| Crystal | Space group | Theory | Result | measured |
|---|---|---|---|---|
| Al2S3 | Pbcn | PBEsol | theoretical density 3.00 g cm⁻³; energy relative to competing phases 57 meV atom⁻¹ | Al2S3 (wurtzite, P63mc): density 2.55 g/cm³ |
| ordered Na0.25Li0.75MgSbO4 | C2 | r2SCAN | theoretical density 4.56 g cm⁻³; energy relative to competing phases 39 meV atom⁻¹; energy of cohesion 4.58 eV atom⁻¹ | - |
| Rb2Ba22Si8O39 | P4/m | r2SCAN | theoretical density 5.56 g cm⁻³; energy relative to competing phases 14 meV atom⁻¹; energy of cohesion 5.82 eV atom⁻¹ | - |
| KZr4Ni2P3Te2 | R-3m | r2SCAN | theoretical density 6.02 g cm⁻³; energy relative to competing phases 20 meV atom⁻¹; energy of cohesion 5.25 eV atom⁻¹; N(EF) 0.38 per eV per atom | - |
| Ti2OsAl | Fm-3m | r2SCAN | theoretical density 8.59 g cm⁻³; energy relative to competing phases 113 meV atom⁻¹; energy of cohesion 5.78 eV atom⁻¹; N(EF) 0.99 per eV per atom | - |
| Ti12O23 | C2/m | r2SCAN | theoretical density 3.95 g cm⁻³; energy relative to competing phases 9 meV atom⁻¹; energy of cohesion 6.77 eV atom⁻¹; N(EF) 0.15 per eV per atom | - |
| LiSrAlN2 | P2_1/c | r2SCAN | theoretical density 3.90 g cm⁻³; energy relative to competing phases 41 meV atom⁻¹; energy of cohesion 4.39 eV atom⁻¹ | - |
| TiW2O6 | P4_2/mnm | r2SCAN | theoretical density 8.69 g cm⁻³; energy relative to competing phases 61 meV atom⁻¹; energy of cohesion 6.63 eV atom⁻¹; N(EF) 0.32 per eV per atom | - |